Calculated properties

crystal, system, method, remark, result
breakdown of Hf(HI)(NH)I3 already adsorbed on Hf/N-terminated HfN(100) into Hf(NH)I3* and HI*, -, RPBE//rev-vdW-DF2, freeing the products takes more than this barrier; a reactant or product has no intact minimum, forward activation barrier from the adsorbed reactant 0.02 eV
gaseous W(C2Me2)(CO)5, name: (2-butyne)pentacarbonyltungsten, G0W0@ωB97X-D3(BJ)//ωB97X-D3(BJ), not checked against measurements, "electron binding energy of occupied level 1, numbered downward from the highest with degenerate levels taken together 7.1 eV; electron binding energy of occupied level 2, numbered downward from the highest with degenerate levels taken together 8.0 eV; electron binding energy of occupied level 3, numbered downward from the highest with degenerate levels taken together 10.4 eV; electron binding energy of occupied level 4, numbered downward from the highest with degenerate levels taken together 10.6 eV; electron binding energy of occupied level 5, numbered downward from the highest with degenerate levels taken together 13.8 eV; electron binding energy of occupied level 6, numbered downward from the highest with degenerate levels taken together 14.3 eV"